LDA run on Ti3NiAg2Al15 (Cm, #8) (remark: doubtful: it includes the strain energy of another functional's geometry) finished: energy of mixing from TiNiAl5 and TiAgAl5 in the R3m structure = 14.52 meV/atom
rev-vdW-DF2 run on Ti3Ni2AgAl15 (Cm) (remark: doubtful: it includes the strain energy of another functional's geometry) finished: energy of mixing from TiNiAl5 and TiAgAl5 in the R3m structure = 9.482 meV/atom